formula & symmetry & case & method & distance from the Sc atom to its nearest neighbour, P (charge 0) [Å] & displacement of the Sc atom from the lattice site (charge 0) [Å] \\
\hline
Ga3AlP4 & P-43m & Sc on Ga's site, an ordered alloy & r²SCAN & 2.53 & 0.02 \\